Simulation summary

With r²SCAN, we obtain for YZr2 (space group R-3m) a theoretical E_g of 0.0 eV.

With HSE06, we obtain for RbKSb2S4 (space group C2) (-0.8% biaxial strain in the (001) plane) a lowest zone-centre optic mode frequency (negative when imaginary) of 41.84 cm⁻¹.